Computed values

Compound & Symmetry & Method & P-type doping limit above the valence-band top [eV] & N-type doping limit below the conduction-band bottom [eV] \\
\hline
tetragonal Ge$_{2}$Si & No. 138 & the study of doping limits (r2SCAN, against HSE06's band edges) & -0.76 & -0.88 \\